Task: estimate the r2SCAN result for Al2Mn2Ac in I4/mmm.
Answer: maximum on-site magnetic moment 3.98 μB, saturation magnetisation μ_0M_s 0.00 T, magnitude of the spin polarisation P at the Fermi energy 0.0 % and ferromagnetic stabilization energy relative to the lowest competing magnetic order -137 meV per magnetic atom

Task: estimate the vdW-DF3-opt2 result for BaRaF4 in R-3m.
Answer: theoretical density 5.90 g/cm^3 and E_compound − E_competing phases 3 meV per atom

Q: What does PBE give for Re3S2I3Br2 in P-1 (spin-restricted)?
A: The formation enthalpy is -0.41 eV/atom.

Task: estimate the PBE result for half-Heusler hafnium nickel tin.
Answer: magnetic moment 0.00 μB/atom

Q: What does HSE06 give for Na7K5O6 in C2?
A: The calculated bandgap is 3.26 eV.

Q: What does r2SCAN+rVV10 give for VCu2KSe4 in Ama2?
A: The calculated bandgap is 0.97 eV.

Q: What does r2SCAN give for Nb2Se in C2/m?
A: The magnetic moment is 0.00 μB/atom.

Task: estimate the r2SCAN+D4 result for sulfur dibromide in R-3.
Answer: V/N 30.9 Å³ per atom

Q: What does HSE06 give for TaBaPN4 in I-4?
A: The calculated bandgap is 3.69 eV.

Task: estimate the r2SCAN+D4 result for SiNF in Pca2_1.
Answer: theoretical density 2.96 g/cm^3 and E_compound − E_competing phases -19 meV per atom

Q: What does r2SCAN+rVV10 give for BaAgSb in P4/nmm?
A: The formation enthalpy is -0.83 eV/atom.

Task: estimate the r2SCAN+D4 result for CH2SCl4 in P-1.
Answer: calculated bandgap 2.91 eV

Q: What does the Bethe-Salpeter equation (on r2SCAN's bands) give for RbCs2Br3 in P4/mmm?
A: The S_1 exciton binding energy (BSE) is 0.637 eV and the ΔE_ST is 173.7 meV.

Task: estimate the r2SCANh result for CdBa3ON2 in P4/mmm.
Answer: calculated bandgap 1.13 eV

Q: What does r2SCAN give for Ga5Co6Ge2 in R-3m?
A: The theoretical density is 8.80 g/cm^3, the crystal binding energy relative to isolated atoms is 3.98 eV/atom and the total density of states (TDOS) at E_F is 0.37 per eV per atom.

Task: estimate the r2SCAN result for V3Ta4 in P6/mmm.
Answer: theoretical density 12.87 g/cm^3, E_compound − E_competing phases 44 meV per atom, crystal binding energy relative to isolated atoms 6.59 eV/atom and total density of states (TDOS) at E_F 1.01 per eV per atom